Ti2AlN (P63/mmc), +3.38% shear strain between [0001] and [11-20]
functional: optB88-vdW
near-Fermi-level density of states (DOS, window half-width ≈ 0.2 eV): 0.478 states/eV per atom
total energy per atom referenced to zero strain: 5.952 meV per atom
shear stress: 4.271 GPa

La2PtAl3 (R-3m), at 2 GPa
functional: optB88-vdW
near-Fermi-level density of states (DOS, window half-width ≈ 0.2 eV): 0.531 states/eV per atom

Y2CuSn (P4/mmm), on the lattice of Y2AgSn
functional: PBEsol
near-Fermi-level density of states (DOS, window half-width ≈ 0.2 eV): 0.923 states/eV per atom
average Fermi velocity: 2.835 10⁵ m/s
polarization-averaged intraband plasma energy: 3.442 eV
free-carrier plasma energy in the ab plane: 3.574 eV
Drude plasma frequency for light polarized along c: 3.160 eV
orientationally averaged ρλ figure of merit: 15.53 10⁻¹⁶ Ω m²

MgFePt2 (P4/mmm), +0.5% biaxial strain in the (001) plane
functional: r2SCAN
near-Fermi-level density of states (DOS, window half-width ≈ 0.2 eV): 0.480 states/eV per atom
average Fermi velocity: 5.185 10⁵ m/s
spin polarisation in the vicinity of the Fermi level: -58.61 %
largest atomic spin magnetic moment: 3.413 μ_B
total energy per atom referenced to zero strain: 0.596 meV per atom
average in-plane stress (tensile positive): 1.222 GPa